DFT results

Q: What does LDA give for neutral V(Cu) in hexagonal CuGe (P63/mmc) (32-site supercell)?
A: The density of states within about 0.4 eV of the Fermi level is 0.328 states/eV per atom.

Task: estimate the rev-vdW-DF2 result for Al(Te) (6-fold site) in rhombohedral Te4O9 (R-3) (substituted fraction x = 1/8).
Answer: theoretical widest gap near the Fermi level 1.322 eV and theoretical gap between filled and empty levels 0.000 eV

Task: estimate the r²SCAN result for neutral Pt(Ni) (next to 1 Ge and 5 Si) in monoclinic PtNi5GeSi5 (Pm) (24-site supercell).
Answer: density of states within about 0.4 eV of the Fermi level 0.252 states/eV per atom

Q: What does HSE06 give for a (010) film of Ti5In (about 12 Å thick, with Nb for the outermost Ti)?
A: The theoretical band gap is 0.0 eV.

Task: estimate the HSE06 result for trigonal CsScMnBr6 (P312).
Answer: magnetic moment 0.6 μB/atom

Task: estimate the r²SCAN+SOC result for neutral V(Pd) in cubic YRhPdIn (F-43m) (32-site supercell).
Answer: density of states within about 0.4 eV of the Fermi level 0.573 states/eV per atom

Q: What does PBEsol+DMFT give for Pd substituting for Co (8-fold site) in Ru3Co3Ni2Al4 (P2/m) (16.7% Pd)?
A: The largest lasting moment of a d shell in the paramagnet is 0.525 μB and the largest instantaneous moment of a d shell is 1.482 μB.

Q: What does PBEsol give for neutral V(In) in orthorhombic CaZnIn (Pnma) (24-site supercell)?
A: The density of states within about 0.4 eV of the Fermi level is 0.467 states/eV per atom.

Task: estimate the PBEsol result for the (100) surface of Au6Ag2Zn3 (C2/m) (13.9 Å film).
Answer: theoretical band gap 0.0 eV

Task: estimate the r²SCAN+SOC result for a (0001)-oriented surface of hexagonal Pd2Sn3 (P63/mmc) (13.0 Å thick).
Answer: surface energy 0.9 J/m2

Task: estimate the PBEsol result for rhombohedral Hf4Zr2TiN7 (R3m).
Answer: density of states within about 0.4 eV of the Fermi level 0.330 states/eV per atom, shear modulus (Hill average) 164.2 GPa, Young's modulus (Hill average) 411.2 GPa, elastic constant C11 481.2 GPa, elastic constant C12 156.5 GPa and elastic constant C13 193.2 GPa

Task: estimate the EV93 result for neutral V(Sc) in tetragonal ScRu2Ga2 (P4/mbm) (30-site supercell).
Answer: density of states within about 0.4 eV of the Fermi level 0.469 states/eV per atom

Task: estimate the mBEEF result for neutral V(W) (site 2 of 2) in triclinic TaW2CrN4 (P1) (32-site supercell).
Answer: density of states within about 0.4 eV of the Fermi level 0.242 states/eV per atom, spin polarisation near the Fermi level -2.50 %, net spin moment of the cell 0.442 μB and largest spin moment on one atom 2.944 μB

Q: What does HSE06 give for tetragonal Hf3Zr2VN6 (P4mm) (remark: not the ground state)?
A: The largest spin moment on one atom is 2.109 μB.

Q: What does r²SCAN+rVV10 give for the (100) surface of CoVS3 (P21/m) (5.8 Å film)?
A: The density of states within about 0.2 eV of the Fermi level is 0.871 states/eV per atom.

Task: estimate the PBEsol result for a (100)-oriented surface of monoclinic Fe6Ga2Al (C2/m) (7.9 Å thick).
Answer: largest spin moment on one atom 2.921 μB